First-principles data

Crystal  Case  Theory  Remark  E$_{vac}$ − E$_F$ [eV]
PbZrSe$_2$Te  isolated sheet  rVV10  doubtful  6.00
ZrSnSe4  sheet, -1% biaxial strain in its plane  DFT (PBEsol)  -  5.81
Cu$_3$GeSe$_4$  isolated sheet  DFT (PBE)  doubtful  4.89
ZrTe$_2$  isolated sheet  HSE06 hybrid DFT  doubtful: this k-mesh is coarse for a metal  4.87
TiSe$_2$  isolated sheet  vdW-DF-cx  -  5.50
HfSnS$_2$Se$_2$  isolated sheet, biaxial strain ε$_∥$ = +1.5%  DFT (PBEsol)  doubtful  6.16
NiO  isolated sheet  DFT (PBE)  -  4.78
SnPtTe$_4$  isolated sheet  DFT (PBE)  -  4.67
TaSnS$_4$  isolated sheet  PBEsol+SOC  -  5.53
Hf$_2$TiSe$_3$Te$_3$  isolated sheet, biaxial strain ε$_∥$ = +1.5%  DFT (PBE)  -  4.98
TaMoS4  sheet, +1% uniaxial strain in its plane, at right angles to a shortest lattice vector  DFT (PBE)  -  5.98
TiVP2S6  sheet, -1.6% biaxial strain in its plane  DFT (PBE)  doubtful  4.15
InBiPBr  isolated sheet  DFT-LDA  -  5.07
MnCuSSe  sheet  WC  not the ground state; doubtful  4.99
NbWZrS$_6$  isolated sheet  WC  -  5.98
GeSc$_2$Se$_2$Te$_2$  isolated sheet, biaxial strain ε$_∥$ = +1%  r2SCAN meta-GGA  doubtful  5.16
HfSe$_2$  isolated sheet, lattice fixed to that of HfS$_2$  revPBE  doubtful  4.94
HfMoSe2Te2  free-standing 2D crystal  HSE06 hybrid DFT  doubtful: this k-mesh is coarse for a metal  5.11
CuGaTe$_2$  isolated sheet  PBE+D3  doubtful  5.30
S$_2$Se$_2$VW  nanosheet, +4% uniaxial strain in its plane, at right angles to a shortest lattice vector  DFT (PBE)  doubtful  5.74
VSe$_2$  isolated sheet  DFT (PBE)  -  5.00
GeIn$_2$Te$_4$  isolated sheet  DFT-LDA  -  5.39
VS2  sheet, +0.75% uniaxial strain along a shortest lattice vector  DFT (PBEsol)  -  5.99
ZrTaSe$_4$  isolated sheet  DFT-LDA  -  5.20